Within r²SCAN, tetragonal Cu₂RhZr (I4/mmm) is found to have a ΔE_f of -0.45 eV per atom. monoclinic SrN₂H₆Br₂ (C2/m) was studied in r2SCAN+rVV10 shifted to the HSE06 gap, where its principal refractive index at 589 nm (48° from a) equals 1.57, its refractive index n along [010] at λ = 589 nm equals 1.62 and its index of refraction at 589 nm for light polarized 41° from the c-axis equals 1.64. HfTi2Bi (P4/mmm) was studied in r²SCAN, where its d_NN(Hf–Ti) equals 2.98 Å and its d_NN(Ti–Bi) equals 2.98 Å. Ba3MnSb2O6 (P-3m1) was studied in r2SCAN+U, where its d ln M/d ln V equals 0.37 and its B equals 76.8 GPa.